Sm4Co3Ga16 in P4/mmm by r2SCAN => density of states at the Fermi level 0.17 per eV per atom
CeTcPH in P4/nmm by r2SCAN => density of states at the Fermi level 0.69 per eV per atom